DFT results

Ag8 Al3 Sr3 (C2/m); DFT-r2SCAN; partial DOS of Sr 4d states at EF per eV and Sr atom 0.56; partial DOS of Ag 4d states at EF per eV and Ag atom 0.047; partial DOS of Al 3p states at EF per eV and Al atom 0.68
Ni5Rh2Pt5 (C2/m); DFT-r2SCAN; shear modulus 97.0 GPa; E-modulus 256 GPa; Poisson ratio (ν) 0.32; density 15.3 g/cc; bulk modulus −V(∂P/∂V) 235 GPa; universal anisotropy factor AU 0.60
HfTiP (Pnma); DFT-r2SCAN; abs(CQ) for Ti 7.78 MHz; highest nuclear quadrupole resonance frequency of titanium 1.66 MHz; EFG Vzz (P) 2.53 ×10²¹ V/m²; P quadrupolar asymmetry parameter ηQ 0.11
Hf4 N8 Nb1 Sc3 (R-3m); DFT-r2SCAN; heat of formation -1.97 eV/atom
C6H15AgF6N3P (P-1); r2SCAN+rVV10; electron effective mass along an axis tilted 6 degrees from [101] 1.1 m_0; electron effective mass at 4° from the normal to the ac plane 1.7 m_0; electron m* at 22° relative to the a axis 3.5 m_0
Cr1 P1 S3 Te1 (C2/m); r2SCAN+rVV10; θCW 21 K
K2MoO2S2 (C2/c); r2SCAN+rVV10; average QTAIM atomic volume of K 20.5 Å^3; average QTAIM atomic volume of Mo 12.5 Å^3; average QTAIM atomic volume of O 17.7 Å^3; average QTAIM atomic volume of S 34.1 Å^3
Nb5Pd4P4 (I4/m); DFT-r2SCAN; elastic modulus c11 296 GPa; elastic modulus c12 125 GPa; elastic modulus c13 167 GPa; elastic modulus c33 321 GPa; elastic modulus c44 94.4 GPa; elastic modulus c66 56.8 GPa